r2SCAN predicts that Ca2ZnH3O3F3 (Cm) (remark: doubtful) has a hole effective mass mh* harmonically averaged over directions of 4.186 m0.

r2SCAN gives hexagonal TaNiGe (tantalum nickel germanide) (P-6m2) a ρ of 12.27 g cm⁻³, a mean distance to the closest neighbouring atom of 2.477 Å, an a of 4.037 Å, a length of lattice vector c of 2.993 Å and an average Ge-site bond length (3 nearest neighbors) of 2.331 Å.

mBEEF predicts that hexagonal MgBe3Se4 (magnesium beryllium selenide) (P63mc) (remark: doubtful: it includes the strain energy of another functional's geometry) has an E_f of -0.97 eV atom⁻¹.

MACE-MPA-0 (machine-learned potential) predicts that monoclinic Fe-Ru compound Fe5Ru (C2/m) has an E_f of 0.06 eV atom⁻¹.